Computed values

Mg2 N3 Nb1 (C2/c, no. 15), Mg interstitial, in the growth that favours it most by r²SCAN with HSE06 band edges (remark: further charges may be stable) -> formation energy in the +2 charge state with the Fermi level at the valence band maximum -0.83 eV